First-principles data

With LDA, we obtain for Ge2 Ta1 V1 (Pmm2, no. 25) a D(E) averaged from about 0.2 eV below to about 0.2 eV above E_F of 0.513 states/eV per atom and an avg. Fermi velocity v_F of 4.435 10⁵ m/s.
With WC, we obtain for rock-salt NbC (Fm-3m) a D(E) averaged from about 0.2 eV below to about 0.2 eV above E_F of 0.359 states/eV per atom and an avg. Fermi velocity v_F of 8.192 10⁵ m/s.